Simulation summary

compound  case  functional  remark  band position (harmonic approximation) [cm-1]
α-cristobalite SiO2(101) surface with 4.9 single silanol groups per nm²  band of the Si-O stretch of O bonded to Si and Zn (one mode per cell) at the reacting site after the step Zn-O-H* + HfCl4 → Zn-O-HfCl3* + HCl (earlier: ZnMe2 binds at O-H and loses Me as CH4, then H2O replaces the grafted group's Me with OH, releasing CH4), 1.6 nm² cell  rev-vdW-DF2  such values missed their lab check in r2SCAN+rVV10; the product may have lower forms  1037